α-quartz silica (P3₂21), complex of interstitial H and interstitial H (Hᵢ–Hᵢ), charge -1, spin 1/2, about C2 symmetry, nucleus: O with 2 Si at 1.60 to 1.61 Å, 2.4 Å from the atom with the most spin, mean of 2 alike; r²SCAN on HSE06 geometries (remark: this charge is never the stable one; in a test radical the isotropic part was over 25% off the all-electron value); ¹⁷O Fermi contact term: -11.8 MHz; anisotropic part b of the ¹⁷O hyperfine interaction (A∥ = a_iso + 2b): -1.58 MHz